Computed values

At the SevenNet-l3i5 (machine-learned potential) level, TiSn2SiO8 [P3m1] shows a ΔEf of -2.05 eV atom⁻¹.